DFT results

When Co₆TiSi₄ (P6̄m2) (at 4 GPa) is calculated with WC, the density of states within about 0.4 eV of the Fermi energy is 0.728 states/eV per atom.
When FePt₉Cu₂ (P4/mmm) is calculated with r2SCAN meta-GGA, the density of states within about 0.4 eV of the Fermi energy is 0.783 states/eV per atom, the spin polarisation near the Fermi level is -10.11 % and the highest spin moment of any atom is 3.476 Bohr magnetons.